optB88-vdW predicts that As₈Te₃ [#166] (-4.5% biaxial strain parallel to (0001)) has a calculated band gap of 0.00 eV.

LDA predicts that VTaMoMn [#131] has a calculated band gap of 0.00 eV.

PBEsol+D3(BJ)+SOC predicts that In3GaTe4 [P3m1] (remark: doubtful: the gap is so narrow that the bands may be crossed or inverted) has a calculated band gap of 0.03 eV.

HSE06 gives RbKLiP [#11] a calculated band gap of 1.57 eV.

vdW-DF3-opt1 predicts that Pd8AgAu [P2/m] (on the lattice of Cu8AgAu) has a calculated band gap of 0.00 eV.

HSE06 predicts that In₆AsP₅ [#157] (sheared by +1.5% between the [112̄0] and [11̄00] axes) has a calculated band gap of 1.24 eV.

PBEsol predicts that SrTiN2O8 [C2/c] has a calculated band gap of 2.20 eV.

PBEsol predicts that Au₂GeS₃ [#44] has a calculated band gap of 0.00 eV.

PBEsol+DMFT predicts that NaFeSb2O6 [R3] (remark: not the ground state) has a calculated band gap of 3.31 eV.

OFR2 gives LaRhPdSbAs [P4/nmm] (-3% biaxial strain in the (001) plane) a calculated band gap of 0.00 eV.

r2SCAN+rVV10 gives perovskite BiInO₃ [#33] a calculated band gap of 3.40 eV.

AM05 predicts that CV2 [P-3m1] (+2% biaxial strain in the (11-20) plane, other dimensions held) has a calculated band gap of 0.00 eV. Experimentally, unstrained VC0.5 (alloy, orthorhombic, Pbcn) has a band gap of 0 eV (a metal, no gap).

r2SCAN predicts that Mg₄RhPdGe₂ [#187] has a calculated band gap of 0.00 eV.

r2SCAN predicts that CdGaAsSe [#160] (in the CdGaSbSe lattice) has a calculated band gap of 0.00 eV.

DD-RSH-CAM predicts that CsRb₂Ag₃As₂ [#166] (-4.5% biaxial strain parallel to (0001)) has a calculated band gap of 2.06 eV.

HSE06 predicts that In₂Se [#164] has a calculated band gap of 0.00 eV.